intermetallic RuAl$_2$ (I4/mmm)
functional: DFT-r2SCAN
formation energy: -0.75 eV per atom

Ta$_8$N$_{11}$F (Pm), NM calculation
functional: DFT-r2SCAN
formation energy: -1.36 eV per atom

Cs$_7$RaHg$_4$Ge$_4$Te$_{16}$ (F222)
functional: HSEsol
formation energy: -0.66 eV per atom

intermetallic TbMn$_4$Al$_8$ (I4/mmm)
functional: DFT-r2SCAN
formation energy: -0.37 eV per atom

intermetallic CaNdBi (I4/mmm)
functional: r²SCAN+rVV10
formation energy: -0.87 eV per atom

half-Heusler HfRhBi
functional: DFT-r2SCAN
formation energy: -0.74 eV per atom

Cu$_2$ZnSiSe$_4$ (Pc)
functional: r²SCAN+rVV10
formation energy: -0.48 eV per atom

cubic antiperovskite Ca$_3$PbO
functional: r²SCAN+rVV10
formation energy: -1.80 eV per atom

Sc$_2$V$_2$O$_7$ (scandium vanadium oxide) (Fd-3m)
functional: r²SCAN+U
formation energy: -3.09 eV per atom

Ag2GaAlS4 (I-4)
functional: DFT-HSE06
formation energy: -0.77 eV per atom

Rb$_4$ZrTe$_4$ (rubidium zirconium telluride) (P4$_2$/nmc)
functional: r²SCAN+rVV10
formation energy: -1.23 eV per atom

Gd$_3$CuO$_6$ (gadolinium copper oxide) (P-1)
functional: DFT-HSE06
formation energy: -2.77 eV per atom

CuAu-ordered CuInTe$_2$
functional: DFT-HSE06
formation energy: -0.43 eV per atom
experiment: CuInTe2 (I-42d): formation enthalpy = -0.2775 eV/atom

intermetallic Mg$_4$In$_5$Ga (P-1)
functional: DFT-r2SCAN
formation energy: -0.09 eV per atom

intermetallic FeCo$_6$ (R-3)
functional: revTPSS
formation energy: 0.01 eV per atom

CaMnC (calcium manganese carbide) (P4/nmm)
functional: DFT-r2SCAN
formation energy: -0.10 eV per atom

BiAuO$_2$ (bismuth gold oxide) (Cmcm)
functional: DFT-HSE06
formation energy: -0.63 eV per atom

Sc$_2$Ni$_3$P$_4$ (scandium nickel phosphide) (P-4m2)
functional: DFT-r2SCAN
formation energy: -1.04 eV per atom

SrMo$_2$O$_5$(SeO$_3$)$_2$ (P-1)
functional: DFT-HSE06
formation energy: -1.70 eV per atom

intermetallic Na$_6$Ag$_7$ (R-3m)
functional: DFT-r2SCAN
formation energy: -0.04 eV per atom

MoRhSi (Pnma)
functional: DFT-r2SCAN
formation energy: -0.58 eV per atom

CaYSbSe$_4$ (P2/m)
functional: r²SCAN+rVV10
formation energy: -1.52 eV per atom

HfNi2Si3 (I4/mmm)
functional: DFT-r2SCAN
formation energy: -0.66 eV per atom

NdRhGe (neodymium rhodium germanide) (Pnma)
functional: DFT-r2SCAN
formation energy: -0.96 eV per atom

hcp Fe (P6$_3$/mmc), NM calculation
functional: r²SCAN+rVV10
formation energy: 0.63 eV per atom

Mn$_3$Co$_4$Si (manganese cobalt silicide) (R-3m)
functional: DFT-r2SCAN
formation energy: -0.30 eV per atom

Cu$_2$ZnSiSeS$_3$ (P1)
functional: DFT-r2SCAN
formation energy: -0.63 eV per atom

Ag$_2$InTe$_3$ (silver indium telluride) (P-1), NM calculation
functional: r²SCAN+rVV10
formation energy: -0.19 eV per atom

Ti$_2$Si$_3$ (titanium silicide) (Fmmm)
functional: DFT-r2SCAN
formation energy: -0.55 eV per atom

intermetallic SmMgPd (P-62m)
functional: DFT-r2SCAN
formation energy: -0.68 eV per atom

intermetallic La$_2$Pd$_4$Ga$_3$ (Cmce)
functional: DFT-r2SCAN
formation energy: -0.84 eV per atom

Zn7In8Al8SnO32 (Fmm2)
functional: r²SCANh
formation energy: -2.23 eV per atom